First-principles data

At the transition-state theory on ωB97M-V//r2SCAN+rVV10 level, (2,4-dimethylpentadienyl)(ethylcyclopentadienyl)ruthenium adsorbed on amorphous Si3N4 with 4.3 NH2 and 4.3 NH per nm² (1.16 nm² cell) (remark: not checked against measurements; one patch of a glass that a learned potential made; the slab has a lower form) shows an Arrhenius activation energy of molecular desorption at 250 °C of 0.98 eV, a log10 k$_{des}$ (k$_{des}$ in s⁻¹) for desorption of the intact molecule at 150 °C of 6.4, a log10 k$_{des}$ (k$_{des}$ in s⁻¹) for desorption of the intact molecule at 250 °C of 8.6, a log10 k$_{des}$ (k$_{des}$ in s⁻¹) for desorption of the intact molecule at 350 °C of 10.1 and a log10 k$_{des}$ (k$_{des}$ in s⁻¹) for desorption of the intact molecule at 450 °C of 11.2. At the transition-state theory on HSE06-D3(BJ)//r2SCAN+rVV10 level, bis(cyclopentadienyl)dimethylhafnium adsorbed on a full inhibitor layer of butylphosphonic acid (bound by BuPO3H2 + OH* → PC4H10O3* + H2O; 3.4 per nm²) on amorphous SiO2 with 4.1 OH per nm² (1.45 nm² cell) (remark: not checked against measurements; one patch of a glass that a learned potential made; the slab has a lower form; with estimated vibrations) shows an Arrhenius activation energy of molecular desorption at 250 °C of 0.63 eV, a log10 k$_{des}$ (k$_{des}$ in s⁻¹) for desorption of the intact molecule at 150 °C of 10.3, a log10 k$_{des}$ (k$_{des}$ in s⁻¹) for desorption of the intact molecule at 250 °C of 11.7 and a log10 k$_{des}$ (k$_{des}$ in s⁻¹) for desorption of the intact molecule at 350 °C of 12.7. At the transition-state theory on optB88-vdW//r2SCAN+rVV10 level, trimethylaluminium adsorbed on bare W(110) (1.13 nm² cell) (remark: not checked against measurements) shows an Arrhenius activation energy of molecular desorption at 250 °C of 1.68 eV, a log10 k$_{des}$ (k$_{des}$ in s⁻¹) for desorption of the intact molecule at 150 °C of -0.3, a log10 k$_{des}$ (k$_{des}$ in s⁻¹) for desorption of the intact molecule at 250 °C of 3.6, a log10 k$_{des}$ (k$_{des}$ in s⁻¹) for desorption of the intact molecule at 350 °C of 6.2 and a log10 k$_{des}$ (k$_{des}$ in s⁻¹) for desorption of the intact molecule at 450 °C of 8.0.